Simulation summary

r2SCAN meta-GGA predicts that Os on Ti's site in Ti2AlN (space group P63/mmc) has a partial charge on osmium from Bader analysis of -1.81 e, an Os magnetic moment of 0 Bohr magnetons, a trace of the relaxation volume tensor of -4.0 Å³, a shortest osmium-nitrogen distance of 2.20 Å and a shortest osmium-aluminum distance of 2.65 Å.
r2SCAN on r2SCAN+rVV10 geometries gives the reaction Si-O + CH3OH → Si-OCH3 + H-O of one molecule with one Si-O bond in silicon oxycarbide (amorphous, 9 at% C, 0 at% H, model formula Si42C10O64) (one representative site, d(Si–O) = 1.66 Å, ∠Si–O–Si = 129°, attacked Si bound to 3 O + 1 C, leaving O to 2 Si) (remark: barely checked against measurements; the glass is a bond-switching model; probably about 0.2 eV too low, to judge by coupled cluster on molecules) a barrier height ΔE‡ relative to the infinitely separated molecule and glass of 2.11 eV and a transition-state energy above the molecule's lowest state beside the bond of 2.38 eV.
r2SCAN meta-GGA gives a magnesium–yttrium defect pair (Mg(Hf)–Y(Zr)) in ZrHfO4 (space group Pc, No. 7) (ordered alloy, ground-state structure in each charge state) (remark: the pair may not be bound; not checked against measurements) a defect relaxation volume in charge state -3 at E_F = E_VBM of 9.8 Å³, a ΔV_rel (q = -3, E_F = E_C) of 3.6 Å³, a biaxial strain coefficient of the formation energy ((001) plane, tensile strain positive) in charge state -3, Fermi energy at the valence-band maximum of -140 meV/% and a first derivative of the defect formation energy with respect to tensile strain, [100] uniaxial stress, q = -3, Fermi level pinned at the top of the valence band of 24 meV/%.
HISS gives barium incorporated on the zirconium sublattice in monoclinic ZrO2 (M_tot = 1 μ_B at q = -1, M_tot = 0 μ_B at q = -2) (remark: one charge is never the lowest (negative U); the host also self-traps holes; such barriers missed their lab check, and real ones can be far lower) a Marcus barrier for hole capture in charge state -2 of 0.02 eV.
r2SCAN meta-GGA predicts that a Zn atom (bonded to 4 O; 3.95 Å from the defect) at an O vacancy holding two H (charge +2; as one H on metal and a hydroxyl; the missing O was bonded to 2 Ga and 1 Zn; nearest metals Zn at 1.7 Å, Ga at 1.8 Å, Ga at 3.0 Å, Ga at 3.1 Å and Ga at 3.6 Å) in a-GaZnO (Ga:Zn = 1:1) (remark: such values missed their lab check; a learned potential made the glass; includes a lasting rearrangement of the glass) has a C_Q(⁶⁷Zn) of 21.9 MHz and an EFG asymmetry parameter η of 0.61.
r2SCAN-D4/SMD//B3LYP-D4 gives GeH3-H Ge-H oxidation by H2O2 with HCl, aqueous (+3 explicit H2O, [preassociated etchant] = 1 M, one-step oxidation) (remark: this method missed its lab check) a Gibbs free energy of the reactant complex relative to the separated reactants at 25 °C of 23.4 kJ/mol, a Gibbs free energy of the transition state (Ge–O and H–O formation, Ge–H and O–O cleavage) relative to the separated reactants at 25 °C of 77.5 kJ/mol and a ΔG of the product complex vs. separated reactants (25 °C) of -358.3 kJ/mol.
HSE06 hybrid DFT predicts that a fluorine–strontium defect pair (F(O)–Sr(Hf)) in m-HfO2 (charge 0, spin 1/2, on the O site with 3 Hf at a mean 2.08 Å, about C1 symmetry, nucleus: O with 1 O at 2.09 Å and 4 Hf at 2.19 to 2.43 Å, 2.09 Å from the atom with the most spin) (remark: this charge is never the stable one) has a smallest-magnitude principal value of the ¹⁷O hyperfine tensor of -13.2 MHz, an intermediate-magnitude principal value of the ¹⁷O hyperfine tensor of -14.3 MHz, a ¹⁷O principal hyperfine coupling constant (largest in magnitude) of -213 MHz and a core spin-polarisation contribution to A_iso(¹⁷O) of 56.9 MHz.
DD-PBE0 on HSE06 geometries gives Ag on Si's site in zinc-blende SiGe (space group F-43m) (an ordered alloy, charge +1, spin 1, about Cs symmetry, nucleus: Si with 4 Ge at 2.37 to 2.40 Å, 4.72 Å from the atom with the most spin, mean of 2 alike) (remark: the isotropic part lacks core polarization) a ²⁹Si isotropic hf coupling (A_xx + A_yy + A_zz)/3 of -2.07 MHz and a ²⁹Si anisotropic hyperfine parameter b (with A∥ = a + 2b) of -2.03 MHz.
rev-vdW-DF2 gives an ordered monolayer of the phosphonic acid C11H23O3P (R-PO(OH)2 → RPO3H* + ½ H2, R = undec-10-enyl) on clean silver (111) surface (remark: not checked against measurements; a small difference, which magnifies errors) a reaction energy per additional molecule as coverage goes from 3.47 to 3.97 nm⁻² (negative if favourable) of -2.2 eV and a reaction energy per additional molecule as coverage goes from 3.97 to 4.63 nm⁻² (negative if favourable) of -1.4 eV.
RPBE//rev-vdW-DF2 gives cleavage of hydrogen from surface-bound CH3CNCH3, with CH3NCCH2 and H both staying adsorbed, on Ni2Al3(10-11) terminated by aluminum (remark: not checked against measurements) a reaction energy with each species adsorbed separately of -0.31 eV.
r2SCAN+rVV10 predicts that hexafluoroacetylacetone (enol) adsorbed on Si(111), with one CH3 on each top Si atom (intact molecule, surface coverage 0.87 nm^-2) has an E_def,surf of 0.00 eV, an adsorbate deformation energy of 0.02 eV, an adsorbate-surface interaction energy E_int at the adsorbed geometry of -0.51 eV and a nonlocal dispersion contribution to the adsorption energy of -0.35 eV.
DFT-LDA gives Sr-doped polar orthorhombic Hf0.5Zr0.5O2 (Pca2₁) with Sr on 6.25% of cation sites and charge-compensating vacancies on 3.12% of O sites (epitaxially strained to the (111) plane of the polar phase at -2% biaxial strain, in its own lowest-energy orientation, single Hf15Zr15Sr2O62 SQS) (remark: not checked against measurements) a relative energy (polar Pca2_1 film = 0) of 0.0 meV per formula unit.
r2SCAN+rVV10 predicts that Re_2 on clean AlN(10-10) (unreacted on the surface) (remark: this method missed its lab check) has an energy change on going from the flat-lying to the heaped or upright form of 1.33 eV.
r2SCAN meta-GGA predicts that a Zn atom (bonded to 4 O; 2.40 Å from the defect) at interstitial H (charge -1; as a hydroxyl; nearest metals Zn at 2.2 Å, Zn at 2.4 Å, In at 2.5 Å, Zn at 2.7 Å and In at 2.7 Å) in amorphous In-Ga-Zn oxide (In:Ga:Zn = 5:1:6) (remark: such values missed their lab check; a learned potential made the glass; it may ionize in a larger cell; metals trap two of the electrons, and in HSE06 such forms are almost never as stable as charge +1) has a C_Q(⁶⁷Zn) of -9.3 MHz and an EFG asymmetry parameter η of 0.09.
rev-vdW-DF2 predicts that the reaction CH3O* → CH3* + O* on Al-terminated NiAl(100) has a TS C···O distance (bond cleavage) of 2.21 Å, a TS imaginary mode frequency with a frozen slab (absolute value) of 419 cm-1, a total net Bader charge of the adsorbed species in the TS geometry of -1.46 e and a zero-point energy correction to the forward activation energy of -0.14 eV.
rev-vdW-DF2 predicts that CH on Al3Ti(110) with Al termination and an N precoverage of 10.7 per nm² (supercell area of 1.4 nm²) (remark: the surface itself rearranges; the layer rearranges into a higher form than its reference, and a lower one may exist) has a Bader net charge Q_ads of -2.00 e, a Δφ on adsorption of 0.11 eV and a highest harmonic wavenumber of the adsorbate of 2914 cm-1.
HSE06 (relaxed in HSE06) gives amorphous indium zinc oxide (In:Zn = 2:1 in atomic ratio) with interstitial chlorine (remark: a learned potential made the glass; not checked against measurements; a lower hop is often missed; one hop doesn't show how mobile it is) a σ(E_m,min) over sites, Cl single hop, q = -1 of 0.85 eV.
HSE06 on r2SCAN geometries gives an O atom (bonded to 3 In; 3.89 Å from the defect) at an O vacancy (charge +2; the missing O was bonded to 1 In, 1 Ga and 2 Zn; nearest metals Zn at 2.2 Å, Zn at 2.4 Å, Ga at 2.5 Å, In at 2.6 Å and Ga at 3.5 Å) in glassy InGaZnO4 (remark: such values missed their lab check; a learned potential made the glass) a C_Q (e²qQ/h) of ¹⁷O of 4.51 MHz.
r2SCAN meta-GGA gives MgZnO2 (Pmc21) with 12.5% of the Zn sites occupied by Nb (2.6×10²¹ cm⁻³) (ordered alloy host, neutral periodic dopants, undoped r2SCAN lattice kept, Wyckoff site symmetry m, no SOC) (remark: not checked against measurements; the host is distorted throughout the cell; another form is close in energy, and other methods may prefer it) an energy of the lowest majority-spin VBM-derived level relative to the undoped VBM of -0.508 eV, a spectral weight, lowest split VBM level (majority spin) of 15 %, a ΔE_VBM (doped − undoped, 2nd-lowest sublevel, maj. spin) of -0.112 eV and a spectral weight of the second-lowest VBM-derived level (majority spin) of 49 %.
rev-vdW-DF2 gives the band of the bend of NH bonded to Hf and Si (one mode per cell) at the reacting site after the step N-H* + Hf(NMe2)4 → N-Hf(NMe2)3* + HNMe2 on a-Si3N4 with 4.3 NH2 sites/nm² and 4.3 NH sites/nm² (1.2 nm² surface cell) (remark: not checked against measurements; one small patch, and a learned potential made the glass; the product may have lower forms) an out-of-plane IR intensity per cell of 26 km/mol.
r2SCAN+rVV10 predicts that Y- and F-doped o-Hf0.5Zr0.5O2 (Pca2₁), Y on 3.12% of cation sites and F on 1.56% of anion sites (at zero stress, one Zr16Hf15YO63F SQS realization, spatially uniform switching, roles of polar and spacer layers exchanged) (remark: not checked against measurements; another path to the same state is lower) has a ΔE_sw (switching barrier) of 100.5 meV per formula unit.
r2SCAN ΔSCF on r2SCAN+rVV10 geometries predicts that a C atom (in C9H24N3Zr; bonded to 2 H, N and C; C-N 1.47 Å, C-C 1.52 Å) of the adsorbed product of the step Zr(NEtMe)4 → Zr(NEtMe)3* + NEtMe* on pristine TiN (100) facet (adsorption density 0.86 nm⁻²) (remark: not checked against measurements; the product may have lower forms; the hole is probably overscreened in this small cell) has a core-level C 1s binding-energy shift (relative to C bonded to 2 H, N and C in gaseous Zr(NEtMe)4, after adding the adsorbate-free surface's work function) of -1.19 eV and a final-state (screening) part of the C 1s shift (relative to C bonded to 2 H, N and C in gaseous Zr(NEtMe)4, after adding the adsorbate-free surface's work function) of -2.10 eV.
DFT (PBEsol) gives the Co impurity on the (0001) surface of hexagonal Ru (space group P63/mmc, No. 194) (close-packed B step with a triangular microfacet, on unreconstructed stepped (01-19) with terraces averaging 10.5 Å wide between alternating A- and B-type steps, one Co every 8.1 Å along the step, referenced to substitutional Co on a mid-terrace top-layer Ru site) (remark: not checked against measurements) a relative energy of the solute on a step-edge Ru lattice site of -0.16 eV, a site energy for substitution of a top-layer Ru atom at the foot of the step of 0.20 eV, an energy of the adatom site at the step, with the extra Ru atom at its bulk chemical potential of 0.29 eV and an E_site (solute adatom on the terrace, μ_Ru = E_bulk per atom) of 1.01 eV.
HSE06 hybrid DFT predicts that a calcium–cadmium defect pair (Ca(Ga)–Cd(Ga)) in hexagonal GaN (charge +1, spin 3/2, about C1 symmetry, nucleus: Ga with 4 N at 1.91 to 1.94 Å, 5.45 Å from the atom with the most spin) (remark: a state with opposed spins is lower; the ground state is unsure) has a ⁶⁹Ga quadrupole coupling constant of 10.7 MHz, an EFG asymmetry parameter η of 0.46, a ∫(ρ↑ − ρ↓) dV over the atom's Voronoi cell of -0.006 electrons, a net s-electron spin within the atom's projector augmented-wave sphere of -0.005 electrons, a p-orbital spin population in the atom's PAW sphere of -0.011 electrons and a d-projected spin magnetization within the atom's PAW sphere of 0.009 electrons.